DFT results

Crystal & Symmetry & Case & Theory & Remark & Result \\
\hline
tetragonal Li2BaTa2O7 & I4/mmm & - & DFT (PBEsol) & - & hole mass (harmonic mean over directions) 1.414 m_e \\
rhombohedral LuBiAl2O6 & R3 & under biaxial strain of +2.4% in the (0001) plane, other dimensions fixed & DFT (PBEsol) & - & hole mass (harmonic mean over directions) 1.717 m_e \\
ζ-diniobium pentoxide & - & - & r2SCAN meta-GGA & - & hole mass (harmonic mean over directions) 3.811 m_e \\
LiAgCl2 & Pmn21 & - & PW91 & - & hole mass (harmonic mean over directions) 1.931 m_e \\
Cu2InAlSe4 & I-4 & -1.5% uniaxial strain along [100] & DFT (PBEsol) & doubtful: the gap is so narrow that the bands may be inverted & hole mass (harmonic mean over directions) 0.109 m_e \\
InGa5N6 & Cm & -1% biaxial strain in the (001) plane & DFT (PBE) & - & hole mass (harmonic mean over directions) 0.370 m_e; energy relative to the unstrained cell 2.439 meV/atom; mean in-plane stress, positive in tension -3.048 GPa \\
rhombohedral Ba2SrZr2Nb2O12 & R-3m & - & DFT (PBEsol) & - & hole mass (harmonic mean over directions) 1.332 m_e \\
tetragonal SrAl2ZrO6 & P4/mmm & - & DFT (PBEsol) & - & hole mass (harmonic mean over directions) 0.773 m_e \\
trigonal PbZn5Se6 & P3m1 & - & DFT (PBE) & - & hole mass (harmonic mean over directions) 0.422 m_e \\
CdSn3O4 & - & 2D slab, uniaxial ΔL/L0 = +2% along the in-plane direction orthogonal to a shortest lattice vector & PW91 & doubtful & hole mass (harmonic mean over directions) 3.655 m_e \\
MgCd4ZnTe6 & Cm & +1% biaxial strain in the (001) plane, other dimensions held & r2SCAN meta-GGA & - & hole mass (harmonic mean over directions) 0.253 m_e \\
GeSi5N8 & Pm & - & rev-vdW-DF2 & - & hole mass (harmonic mean over directions) 1.042 m_e \\
orthorhombic BaMgTi2O6 & Pmm2 & - & DFT (PBE) & doubtful & hole mass (harmonic mean over directions) 1.606 m_e \\
trigonal RbTlSnF6 & P3m1 & using the CsTlSnF6 cell parameters & DFT (PBE) & doubtful & hole mass (harmonic mean over directions) 3.102 m_e \\
trigonal InGa3Al2N6 & P3m1 & -0.75% equibiaxial strain in (0001) & DFT (PBEsol) & - & hole mass (harmonic mean over directions) 0.697 m_e; energy relative to the unstrained cell 1.694 meV/atom; mean in-plane stress, positive in tension -2.968 GPa \\
hexagonal In2GaAlS6 & P-6m2 & at a pressure of 0.5 GPa & GLLB-SC & - & hole mass (harmonic mean over directions) 1.161 m_e \\
MgCdZn2Se4 & Cm & - & GLLB-SC & - & hole mass (harmonic mean over directions) 0.365 m_e \\
trigonal ordered GaP0.5As0.5 & P3m1 & under +4.5% shear between [11-20] and [1-100] & PBEsol+D3 & - & hole mass (harmonic mean over directions) 0.158 m_e; energy relative to the unstrained cell 6.255 meV/atom; shear stress 2.074 GPa \\
monoclinic HfZr2TiO8 & P2 & - & PBEsol+U & doubtful & hole mass (harmonic mean over directions) 2.916 m_e \\
trigonal Rb2AgI3 & P-3m1 & - & DFT (PBEsol) & doubtful & hole mass (harmonic mean over directions) 1.675 m_e \\
orthorhombic YTlOSe & Pmm2 & - & DFT (PBE) & - & hole mass (harmonic mean over directions) 0.551 m_e \\
Lu2TaNbO8 & P2 & - & SCAN & - & hole mass (harmonic mean over directions) 1.928 m_e \\
trigonal ZnSiN2 (zinc silicon nitride) & P3m1 & - & DFT-LDA & - & hole mass (harmonic mean over directions) 0.733 m_e \\
cubic LiPb2O6I & Fm-3m & -3% equibiaxial strain in (111) & DFT (PBE) & doubtful & hole mass (harmonic mean over directions) 1.652 m_e \\
InS & - & sheet, +0.8% uniaxial strain in its plane, at right angles to a shortest lattice vector & PBEsol+D3(BJ) & doubtful & hole mass (harmonic mean over directions) 3.344 m_e \\
monoclinic ordered Si0.5Ge0.5O2 & P21 & under biaxial strain of +3% in the (001) plane, other dimensions fixed & RPBE & doubtful & hole mass (harmonic mean over directions) 2.886 m_e \\
monoclinic BaSnS2 & P21/c & - & r2SCAN meta-GGA & - & hole mass (harmonic mean over directions) 0.425 m_e \\
tetragonal Sr2ZrSnO6 & P4/m & - & PW91 & - & hole mass (harmonic mean over directions) 1.152 m_e \\
orthorhombic ordered Sn0.25Si0.75C & Amm2 & under uniaxial strain of +1.6% in the [100] direction, other dimensions fixed & r2SCAN meta-GGA & - & hole mass (harmonic mean over directions) 0.444 m_e; energy relative to the unstrained cell 3.857 meV/atom; uniaxial stress, positive in tension 6.662 GPa \\
InBN2 & Pmmn & - & DFT-LDA & - & hole mass (harmonic mean over directions) 0.313 m_e \\
orthorhombic Sr2Ca2As2O & Cmm2 & +2% equibiaxial strain in (100) & r2SCAN meta-GGA & - & hole mass (harmonic mean over directions) 0.414 m_e; energy relative to the unstrained cell 6.705 meV/atom; mean in-plane stress, positive in tension 2.129 GPa \\
monoclinic SnSi5Ge6 & C2 & -2% equibiaxial strain in (010) & DFT (PBEsol) & doubtful: the gap is so narrow that the bands may be inverted & hole mass (harmonic mean over directions) 0.136 m_e \\